Simulation summary

Q: What does r²SCAN give for a substitutional lead impurity at the gallium site in rhombohedral ordered In₀.₅Ga₀.₅AlO₃ [R3, no. 146] (sublattice concentration 1/4)?
A: The net spin moment of the cell is 1 μB and the largest spin moment on one atom is 0.238 μB.